Calculated properties

Q: What does r²SCAN give for Tl2PbBi in P4/mmm?
A: The formation energy is 0.0 eV/atom.